Simulation summary

Calculations on S_Ge in germanium-I (at the experimental lattice parameter, q = +2, point group Td) with HSE06 yield a mean distance from S to 4 Ge neighbours (for the defect's S, 64-site cell, one k-point) of 2.519 Å.